Simulation summary

With r²SCAN+rVV10, we obtain for amorphous Zr$_{0.53}$Hf$_{0.32}$Si$_{0.15}$O$_{1.04}$N$_{0.64}$ (remark: a learned potential made the glass) an isochoric specific heat capacity from harmonic phonons at 100 K of 0.143 kJ/(kg K), an isochoric specific heat capacity from harmonic phonons at 150 K of 0.219 kJ/(kg K), an isochoric specific heat capacity from harmonic phonons at 200 K of 0.279 kJ/(kg K), an isochoric specific heat capacity from harmonic phonons at 250 K of 0.326 kJ/(kg K), an isochoric specific heat capacity from harmonic phonons at 300 K of 0.360 kJ/(kg K) and an isochoric specific heat capacity from harmonic phonons at 400 K of 0.406 kJ/(kg K). Calculations on amorphous (HfO$_{2}$)$_{0.9}$(BaO)$_{0.1}$ with r²SCAN+rVV10 (remark: a learned potential made the glass) yield an isochoric specific heat capacity from harmonic phonons at 500 K of 0.317 kJ/(kg K) and an isochoric specific heat capacity from harmonic phonons at 600 K of 0.327 kJ/(kg K). Calculations on amorphous Ge$_{26}$Te$_{67}$Se$_{7}$ (at.%) with r²SCAN+rVV10 (remark: a learned potential made the glass) yield an isochoric specific heat capacity from harmonic phonons at 500 K of 0.224 kJ/(kg K) and an isochoric specific heat capacity from harmonic phonons at 600 K of 0.225 kJ/(kg K). Calculations on amorphous (La$_{2}$O$_{3}$)$_{0.443}$(Al$_{2}$O$_{3}$)$_{0.296}$(ZrO$_{2}$)$_{0.261}$ with r²SCAN+rVV10 (remark: a learned potential made the glass) yield an isochoric specific heat capacity from harmonic phonons at 100 K of 0.184 kJ/(kg K), an isochoric specific heat capacity from harmonic phonons at 150 K of 0.270 kJ/(kg K), an isochoric specific heat capacity from harmonic phonons at 200 K of 0.333 kJ/(kg K), an isochoric specific heat capacity from harmonic phonons at 250 K of 0.380 kJ/(kg K), an isochoric specific heat capacity from harmonic phonons at 300 K of 0.415 kJ/(kg K) and an isochoric specific heat capacity from harmonic phonons at 400 K of 0.459 kJ/(kg K). Calculations on amorphous In60Zn40 oxide with r²SCAN+rVV10 (remark: a learned potential made the glass) yield an isochoric specific heat capacity from harmonic phonons at 100 K of 0.187 kJ/(kg K), an isochoric specific heat capacity from harmonic phonons at 150 K of 0.266 kJ/(kg K), an isochoric specific heat capacity from harmonic phonons at 200 K of 0.326 kJ/(kg K), an isochoric specific heat capacity from harmonic phonons at 250 K of 0.368 kJ/(kg K), an isochoric specific heat capacity from harmonic phonons at 300 K of 0.398 kJ/(kg K) and an isochoric specific heat capacity from harmonic phonons at 400 K of 0.434 kJ/(kg K). Calculations on amorphous Al31Ta26Hf23La20 oxide with r²SCAN+rVV10 (remark: a learned potential made the glass) yield an isochoric specific heat capacity from harmonic phonons at 500 K of 0.408 kJ/(kg K) and an isochoric specific heat capacity from harmonic phonons at 600 K of 0.424 kJ/(kg K). With r²SCAN+rVV10, we obtain for amorphous Si82Na12Ca6 oxide (remark: a learned potential made the glass) an isochoric specific heat capacity from harmonic phonons at 500 K of 0.973 kJ/(kg K) and an isochoric specific heat capacity from harmonic phonons at 600 K of 1.03 kJ/(kg K). Calculations on amorphous (SiO$_{2}$)$_{0.79}$(CaO)$_{0.21}$ with r²SCAN+rVV10 (remark: a learned potential made the glass) yield an isochoric specific heat capacity from harmonic phonons at 500 K of 0.941 kJ/(kg K) and an isochoric specific heat capacity from harmonic phonons at 600 K of 0.998 kJ/(kg K). Calculations on amorphous Ni$_{54}$Ta$_{40}$P$_{6}$ (at.%) with r2SCAN meta-GGA (remark: a learned potential made the glass; some cells are partly ordered) yield an isochoric specific heat capacity from harmonic phonons at 500 K of 0.230 kJ/(kg K) and an isochoric specific heat capacity from harmonic phonons at 600 K of 0.231 kJ/(kg K). With r²SCAN+rVV10, we obtain for amorphous In$_{2}$O$_{3}$–Ga$_{2}$O$_{3}$ (68 mol% In$_{2}$O$_{3}$, 32 mol% Ga$_{2}$O$_{3}$) (remark: a learned potential made the glass) an isochoric specific heat capacity from harmonic phonons at 500 K of 0.453 kJ/(kg K) and an isochoric specific heat capacity from harmonic phonons at 600 K of 0.467 kJ/(kg K). With r²SCAN+rVV10, we obtain for amorphous Sn72Ga28 oxide (remark: a learned potential made the glass) an isochoric specific heat capacity from harmonic phonons at 100 K of 0.162 kJ/(kg K), an isochoric specific heat capacity from harmonic phonons at 150 K of 0.245 kJ/(kg K), an isochoric specific heat capacity from harmonic phonons at 200 K of 0.310 kJ/(kg K), an isochoric specific heat capacity from harmonic phonons at 250 K of 0.359 kJ/(kg K), an isochoric specific heat capacity from harmonic phonons at 300 K of 0.396 kJ/(kg K) and an isochoric specific heat capacity from harmonic phonons at 400 K of 0.443 kJ/(kg K). With r²SCAN+rVV10, we obtain for amorphous (SiO$_{2}$)$_{0.456}$(Al$_{2}$O$_{3}$)$_{0.222}$(TiO$_{2}$)$_{0.278}$(P$_{2}$O$_{5}$)$_{0.044}$ (remark: a learned potential made the glass) an isochoric specific heat capacity from harmonic phonons at 100 K of 0.256 kJ/(kg K), an isochoric specific heat capacity from harmonic phonons at 150 K of 0.410 kJ/(kg K), an isochoric specific heat capacity from harmonic phonons at 200 K of 0.538 kJ/(kg K), an isochoric specific heat capacity from harmonic phonons at 250 K of 0.644 kJ/(kg K), an isochoric specific heat capacity from harmonic phonons at 300 K of 0.729 kJ/(kg K) and an isochoric specific heat capacity from harmonic phonons at 400 K of 0.854 kJ/(kg K). With r²SCAN+rVV10, we obtain for amorphous Ge41Se59 (remark: a learned potential made the glass) an isochoric specific heat capacity from harmonic phonons at 500 K of 0.320 kJ/(kg K) and an isochoric specific heat capacity from harmonic phonons at 600 K of 0.322 kJ/(kg K). Calculations on amorphous Ge$_{28}$Se$_{20}$S$_{52}$ (at.%) with r²SCAN+rVV10 (remark: a learned potential made the glass) yield an isochoric specific heat capacity from harmonic phonons at 100 K of 0.256 kJ/(kg K), an isochoric specific heat capacity from harmonic phonons at 150 K of 0.331 kJ/(kg K), an isochoric specific heat capacity from harmonic phonons at 200 K of 0.377 kJ/(kg K), an isochoric specific heat capacity from harmonic phonons at 250 K of 0.405 kJ/(kg K), an isochoric specific heat capacity from harmonic phonons at 300 K of 0.423 kJ/(kg K) and an isochoric specific heat capacity from harmonic phonons at 400 K of 0.443 kJ/(kg K). Calculations on amorphous Si$_{0.67}$Zr$_{0.17}$Al$_{0.09}$Ca$_{0.07}$O$_{1.19}$N$_{0.46}$ with r²SCAN+rVV10 (remark: a learned potential made the glass) yield an isochoric specific heat capacity from harmonic phonons at 100 K of 0.214 kJ/(kg K), an isochoric specific heat capacity from harmonic phonons at 150 K of 0.348 kJ/(kg K), an isochoric specific heat capacity from harmonic phonons at 200 K of 0.461 kJ/(kg K), an isochoric specific heat capacity from harmonic phonons at 250 K of 0.556 kJ/(kg K), an isochoric specific heat capacity from harmonic phonons at 300 K of 0.633 kJ/(kg K) and an isochoric specific heat capacity from harmonic phonons at 400 K of 0.747 kJ/(kg K). With r²SCAN+rVV10, we obtain for amorphous Ge$_{16}$Se$_{54}$S$_{30}$ (at.%) (remark: a learned potential made the glass) an isochoric specific heat capacity from harmonic phonons at 500 K of 0.379 kJ/(kg K) and an isochoric specific heat capacity from harmonic phonons at 600 K of 0.382 kJ/(kg K). With r²SCAN+rVV10, we obtain for amorphous Ge$_{18}$Te$_{52}$S$_{30}$ (at.%) (remark: a learned potential made the glass; the alloy has partly unmixed) an isochoric specific heat capacity from harmonic phonons at 100 K of 0.193 kJ/(kg K), an isochoric specific heat capacity from harmonic phonons at 150 K of 0.226 kJ/(kg K), an isochoric specific heat capacity from harmonic phonons at 200 K of 0.245 kJ/(kg K), an isochoric specific heat capacity from harmonic phonons at 250 K of 0.256 kJ/(kg K), an isochoric specific heat capacity from harmonic phonons at 300 K of 0.262 kJ/(kg K) and an isochoric specific heat capacity from harmonic phonons at 400 K of 0.269 kJ/(kg K). With r²SCAN+rVV10, we obtain for amorphous Ti85Bi10W5 oxide (remark: a learned potential made the glass) an isochoric specific heat capacity from harmonic phonons at 100 K of 0.200 kJ/(kg K), an isochoric specific heat capacity from harmonic phonons at 150 K of 0.319 kJ/(kg K), an isochoric specific heat capacity from harmonic phonons at 200 K of 0.413 kJ/(kg K), an isochoric specific heat capacity from harmonic phonons at 250 K of 0.485 kJ/(kg K), an isochoric specific heat capacity from harmonic phonons at 300 K of 0.537 kJ/(kg K) and an isochoric specific heat capacity from harmonic phonons at 400 K of 0.605 kJ/(kg K). With r2SCAN meta-GGA, we obtain for amorphous Mo$_{34}$W$_{16}$Si$_{10}$B$_{40}$ (at.%) (remark: a learned potential made the glass) an isochoric specific heat capacity from harmonic phonons at 500 K of 0.326 kJ/(kg K) and an isochoric specific heat capacity from harmonic phonons at 600 K of 0.336 kJ/(kg K). Calculations on amorphous Hf51Ti27Si22 oxide with r²SCAN+rVV10 (remark: a learned potential made the glass) yield an isochoric specific heat capacity from harmonic phonons at 100 K of 0.146 kJ/(kg K), an isochoric specific heat capacity from harmonic phonons at 150 K of 0.225 kJ/(kg K), an isochoric specific heat capacity from harmonic phonons at 200 K of 0.287 kJ/(kg K), an isochoric specific heat capacity from harmonic phonons at 250 K of 0.336 kJ/(kg K), an isochoric specific heat capacity from harmonic phonons at 300 K of 0.373 kJ/(kg K) and an isochoric specific heat capacity from harmonic phonons at 400 K of 0.423 kJ/(kg K). With r²SCAN+rVV10, we obtain for amorphous (ZrO$_{2}$)$_{0.86}$(BaO)$_{0.14}$ (remark: a learned potential made the glass) an isochoric specific heat capacity from harmonic phonons at 500 K of 0.504 kJ/(kg K) and an isochoric specific heat capacity from harmonic phonons at 600 K of 0.520 kJ/(kg K). With r²SCAN+rVV10, we obtain for amorphous Si$_{0.95}$Al$_{0.05}$O$_{0.07}$N$_{1.27}$ (remark: a learned potential made the glass) an isochoric specific heat capacity from harmonic phonons at 100 K of 0.155 kJ/(kg K), an isochoric specific heat capacity from harmonic phonons at 150 K of 0.305 kJ/(kg K), an isochoric specific heat capacity from harmonic phonons at 200 K of 0.449 kJ/(kg K), an isochoric specific heat capacity from harmonic phonons at 250 K of 0.576 kJ/(kg K), an isochoric specific heat capacity from harmonic phonons at 300 K of 0.684 kJ/(kg K) and an isochoric specific heat capacity from harmonic phonons at 400 K of 0.848 kJ/(kg K). Calculations on amorphous Fe$_{72}$Nb$_{16}$B$_{12}$ (at.%) with r2SCAN meta-GGA (remark: a learned potential made the glass) yield an isochoric specific heat capacity from harmonic phonons at 500 K of 0.423 kJ/(kg K) and an isochoric specific heat capacity from harmonic phonons at 600 K of 0.429 kJ/(kg K). Calculations on amorphous Al$_{0.35}$Hf$_{0.24}$Si$_{0.24}$Zr$_{0.17}$O$_{1.59}$N$_{0.16}$ with r²SCAN+rVV10 (remark: a learned potential made the glass) yield an isochoric specific heat capacity from harmonic phonons at 100 K of 0.162 kJ/(kg K), an isochoric specific heat capacity from harmonic phonons at 150 K of 0.258 kJ/(kg K), an isochoric specific heat capacity from harmonic phonons at 200 K of 0.338 kJ/(kg K), an isochoric specific heat capacity from harmonic phonons at 250 K of 0.403 kJ/(kg K), an isochoric specific heat capacity from harmonic phonons at 300 K of 0.453 kJ/(kg K) and an isochoric specific heat capacity from harmonic phonons at 400 K of 0.523 kJ/(kg K). Calculations on amorphous (SiO$_{2}$)$_{0.964}$(La$_{2}$O$_{3}$)$_{0.036}$ with r²SCAN+rVV10 (remark: a learned potential made the glass; the cells have voids) yield an isochoric specific heat capacity from harmonic phonons at 500 K of 0.867 kJ/(kg K) and an isochoric specific heat capacity from harmonic phonons at 600 K of 0.924 kJ/(kg K). With r²SCAN+rVV10, we obtain for amorphous Sn58Ga22Al20 oxide (remark: a learned potential made the glass) an isochoric specific heat capacity from harmonic phonons at 500 K of 0.517 kJ/(kg K) and an isochoric specific heat capacity from harmonic phonons at 600 K of 0.537 kJ/(kg K). With r²SCAN+rVV10, we obtain for amorphous La53Al29Sr18 oxide (remark: a learned potential made the glass) an isochoric specific heat capacity from harmonic phonons at 500 K of 0.456 kJ/(kg K) and an isochoric specific heat capacity from harmonic phonons at 600 K of 0.469 kJ/(kg K). With r2SCAN meta-GGA, we obtain for amorphous Co$_{64}$Si$_{10}$B$_{26}$ (at.%) (remark: a learned potential made the glass) an isochoric specific heat capacity from harmonic phonons at 100 K of 0.217 kJ/(kg K), an isochoric specific heat capacity from harmonic phonons at 150 K of 0.324 kJ/(kg K), an isochoric specific heat capacity from harmonic phonons at 200 K of 0.395 kJ/(kg K), an isochoric specific heat capacity from harmonic phonons at 250 K of 0.442 kJ/(kg K), an isochoric specific heat capacity from harmonic phonons at 300 K of 0.474 kJ/(kg K) and an isochoric specific heat capacity from harmonic phonons at 400 K of 0.512 kJ/(kg K). Calculations on amorphous (La$_{2}$O$_{3}$)$_{0.536}$(Al$_{2}$O$_{3}$)$_{0.282}$(HfO$_{2}$)$_{0.182}$ with r²SCAN+rVV10 (remark: a learned potential made the glass) yield an isochoric specific heat capacity from harmonic phonons at 100 K of 0.174 kJ/(kg K), an isochoric specific heat capacity from harmonic phonons at 150 K of 0.249 kJ/(kg K), an isochoric specific heat capacity from harmonic phonons at 200 K of 0.304 kJ/(kg K), an isochoric specific heat capacity from harmonic phonons at 250 K of 0.344 kJ/(kg K), an isochoric specific heat capacity from harmonic phonons at 300 K of 0.373 kJ/(kg K) and an isochoric specific heat capacity from harmonic phonons at 400 K of 0.410 kJ/(kg K). Calculations on amorphous Si50Ca27B14Y9 oxynitride with 39% N with r²SCAN+rVV10 (remark: a learned potential made the glass) yield an isochoric specific heat capacity from harmonic phonons at 500 K of 0.864 kJ/(kg K) and an isochoric specific heat capacity from harmonic phonons at 600 K of 0.914 kJ/(kg K). With r²SCAN+rVV10, we obtain for amorphous Ge29Se71 (remark: a learned potential made the glass) an isochoric specific heat capacity from harmonic phonons at 500 K of 0.316 kJ/(kg K) and an isochoric specific heat capacity from harmonic phonons at 600 K of 0.318 kJ/(kg K). Calculations on amorphous Sb35Ag7Se58 with r²SCAN+rVV10 (remark: a learned potential made the glass) yield an isochoric specific heat capacity from harmonic phonons at 500 K of 0.257 kJ/(kg K) and an isochoric specific heat capacity from harmonic phonons at 600 K of 0.258 kJ/(kg K).